Calculated properties

formula  case  theory  remark  lowest temperature of the ALD window (scanned from 50 to 400 °C) [°C]
Ir-on-Ir(100) thermal ALD recipe with the dosing order (MeCp)Ir(1,5-COD) → H2  doses: 10 Pa for 2 s then 100 Pa for 10 s, with 5 s purges, cod: 1,5-cyclooctadiene  a mean-field microkinetic model on rev-vdW-DF2 (worse than guessing on published processes)  this model missed its lab check; the model has no sink for the precursor's carbon, so any that stays limits growth; the precursor may go on decomposing, so the real window may end far lower; the film may be impure  275
thermal ALD of Cu on Cu(111) from [CuCl]3, then SiH(CH3)3  doses: 10 Pa for 2 s then 100 Pa for 10 s, with 5 s purges  a mean-field microkinetic model on r2SCAN+rVV10//rev-vdW-DF2 (worse than guessing on published processes)  this model missed its lab check; growth may be false or begin too cold, as the functionals may put it too far downhill  200
Rh growth on Rh(211) by thermal ALD with successive exposures to Rh(hexafluoroacetylacetonate)(CO)2, O2 and H2  doses: 10 Pa for 2 s then 100 Pa for 10 s then 100 Pa for 10 s, with 5 s purges, hfac: hexafluoroacetylacetonate  a mean-field microkinetic model on rev-vdW-DF2 (worse than guessing on published processes)  this model missed its lab check; every site acts as a step edge in the model; the precursor already loosens a ligand as it lands; the model has no sink for the precursor's carbon, so any that stays limits growth; saturation is unsure, as dense layers rebuild the surface; the precursor may go on decomposing, so the real window may end far lower; the film may be impure  150
thermal ALD of Pt on Pt(111) from Pt(CH3)3Cp, then O3, then H2  doses: 10 Pa for 2 s then 100 Pa for 10 s then 100 Pa for 10 s, with 5 s purges  a mean-field microkinetic model on optB88-vdW//rev-vdW-DF2 (worse than guessing on published processes)  this model missed its lab check; the precursor already loosens a ligand as it lands; the model has no sink for the precursor's carbon, so any that stays limits growth  125
thermal ALD of W on W(110) from WH2Cp2, then O2, then NH3  doses: 10 Pa for 2 s then 100 Pa for 10 s then 100 Pa for 10 s, with 5 s purges  a mean-field microkinetic model on RPBE//rev-vdW-DF2 (worse than guessing on published processes)  this model missed its lab check; the precursor already loosens a ligand as it lands; the model has no sink for the precursor's carbon, so any that stays limits growth; saturation is unsure, as dense layers rebuild the surface  325
Ru thermal ALD on Ru(10-15) with Ru(acac)2(CO)2 as precursor and H2O as co-reactant  doses: 10 Pa for 2 s then 100 Pa for 10 s, with 5 s purges, acac: acetylacetonate  a mean-field microkinetic model on RPBE//rev-vdW-DF2 (worse than guessing on published processes)  this model missed its lab check; every site acts as a step edge in the model; the model has no sink for the precursor's carbon, so any that stays limits growth  175